First-principles data

CeLaRu4 (F-43m), Y substituting for Ce, site fraction 1/4 by DFT-PBEsol => lattice parameter along the a axis 7.526 Å, mean dopant-site bond length (CN = 16) 3.145 Å, ΔV_atom/V_atom 0.030 %
rock-salt PbSe (Fm-3m), (001) surface, 6.2 Å film by DFT (r2SCAN) => average nearest-neighbor distance 2.789 Å, slab thickness between the outermost nuclei 2.833 Å, shortest interatomic distance 2.789 Å
IGZO (R3m), neutral vacancy on the O sublattice (next to 3 In and 1 Zn), 28-atom supercell by DFT-PBE => average outward displacement of the defect's nearest neighbors -0.087 Å, largest displacement magnitude among host-lattice atoms 0.253 Å
trigonal tellurium (P3221), substitutional Bi dopant, site fraction 1/27 by PBE+D3(BJ) (remark: doubtful) => substitution energy E_sub -0.12 eV
AlGa2In3N6 (P3m1), Ge substituting for In (site 3 of 3), site fraction 1/9 by DFT-PBEsol => calculated largest gap near E_F 0.322 eV, calculated E_LUMO − E_HOMO 0.000 eV
Al6Co, (001) thin film, about 13 Å thick, with titanium in place of the outermost aluminum by DFT (r2SCAN) => work function Φ 3.40 eV
Cd3S2Se (P-3m1) by DFT-PBEsol => average volume per atom 20.5 Å^3/atom
hexagonal lithium iodate, N substituting for O, dopant: N, 5.56% by PBE+D3(BJ) => net spin magnetisation per cell 1 μB, maximum site-projected spin moment 0.868 μB
Hf2S2SeTe (Pm) by DFT (r2SCAN) (remark: doubtful: it includes the strain energy of another functional's geometry) => formation energy from the elements -1.54 eV per atom
antifluorite Be2B (Fm-3m), Al substituting for Be, 1 in 32 by DFT-PBE => lattice parameter along the a axis 4.601 Å, mean dopant-site bond length (CN = 4) 2.076 Å, ΔV_atom/V_atom 2.005 %
CsGe2I6K (R3m) by mBJ => direction-averaged hole mass m_h (harmonic mean) 0.205 m₀
AgIrSi2 (Pmn21), (100) slab, slab thickness = 3.6 Å by DFT-PBEsol => surface energy per unit area 1.33 J/m2
PdPtS2Se2 (P-1) by DFT (r2SCAN) => electron effective mass m* 0.61 m₀
simple cubic germanium, (111) slab, slab thickness = 6.2 Å by DFT-PBE (remark: doubtful: it includes the strain energy of another functional's geometry) => surface energy per unit area 0.83 J/m2; vs measured: Ge (Fd-3m): surface energy 1.06 J/m² ((111) face, specific surface energy of cleavage plane, near liquid nitrogen temperature)
Al4Cu3 (C2/m), (100) slab, slab thickness = 4.4 Å by DFT-PBE => work function Φ 4.31 eV
ScGa2AlN4 (P3m1), Sn substituting for Al, 1 in 4 by DFT-PBEsol (remark: doubtful) => net spin magnetisation per cell 0.438 μB, maximum site-projected spin moment 0.053 μB
ordered Sn0.25Si0.75 (P3m1) by DFT (r2SCAN) => average volume per atom 23.5 Å^3/atom
BiSbSnTe4 (R3m), 2D form, 1L by PET-OMat-S (machine-learned potential) (remark: doubtful: it includes the strain energy of another functional's geometry) => formation energy from the elements -0.21 eV per atom
CsVBr3 (P63/mmc), (11-20) surface, 11.2 Å film by DFT-PBE (remark: not the ground state; doubtful: so small a gap may close between the k-points) => calculated band gap 0.02 eV
InGaSeTe (Cm), sheet, 3 layers by PBE+D3(BJ) => cleavage energy E_cl 0.28 J/m2
CuGaSSe (Cc), (010) slab, slab thickness = 15.4 Å by DFT (LDA) (remark: doubtful: it includes the strain energy of another functional's geometry) => surface energy per unit area 0.60 J/m2
Ge4Si3C (P3m1) by DFT-PBEsol => formation energy from the elements 0.34 eV per atom
AlCNbTi (P-6m2), Si substituting for Al (next to 6 Al and 6 Nb), site fraction 1/8 by DFT (r2SCAN) => near-Fermi-level density of states (DOS, window half-width ≈ 0.4 eV) 0.358 states/eV per atom
Ba2O6SnTi (Fm-3m) by DFT (r2SCAN) (remark: doubtful: it includes the strain energy of another functional's geometry) => formation energy from the elements -2.95 eV per atom
B2 InPd, Ag substituting for In, site fraction 1/16 by DFT-PBE => near-Fermi-level density of states (DOS, window half-width ≈ 0.4 eV) 0.334 states/eV per atom
CuAlI4 (C2/m), sheet, 2 layers by PBE+D3(BJ) => average nearest-neighbor distance 2.749 Å, thickness d from the bottommost to the topmost atom 9.993 Å, mean spacing of neighbouring layers 6.633 Å
TaMo3N4 (P-3m1), (10-10) surface, 9.9 Å film by DFT (r2SCAN) => surface energy per unit area 2.21 J/m2
Hg2Ga2Se3Te (P3m1) by revPBE+D3(BJ) => near-Fermi-level density of states (DOS, window half-width ≈ 0.4 eV) 0.432 states/eV per atom
GeRu (Pm-3m) by PET-OMAD-S (machine-learned potential) => B_0 217 GPa
CdI2-type platinum dioxide, 2D form, number of layers: 3 by PBE+D3(BJ) => conduction band minimum below the vacuum level 5.51 eV
Ca3Cl8Mg (C2/m) by PBE+D3(BJ) => direction-averaged hole mass m_h (harmonic mean) 1.296 m₀, G_H 10.00 GPa, isotropic Young's modulus in the Voigt–Reuss–Hill (VRH) scheme 25.32 GPa, highest Gamma-point phonon wavenumber of the calculated cell 300.1 cm⁻¹, mixing energy relative to MgCl2 and CaCl2 in the P-3m1 structure 14.41 meV/atom, Voigt-Reuss-Hill Poisson ratio ν_VRH 0.266
ordered TiSi0.5Ge0.5 (P-6m2) by DFT-PBEsol => min. optical phonon freq. at Γ (imag. as negative) 180.2 cm⁻¹